Task: estimate the r²SCAN result for a Na substitutional on Ta in L12 Rh3Ta (1 in 8).
Answer: length of lattice vector a 3.866 angstrom, average distance from the dopant site to its 12 nearest neighbors 2.783 angstrom and relative change in mean atomic volume 0.209 %

Q: What does HSE give for Cd substituting for Li (site 2 of 2) in CsLi2YBr6 (P1) (1 in 6)?
A: The length of lattice vector a is 7.285 angstrom, the b is 7.757 angstrom, the unit cell dimension c is 8.075 angstrom, the average distance from the dopant site to its 4 nearest neighbors is 2.969 angstrom and the relative change in mean atomic volume is 2.371 %.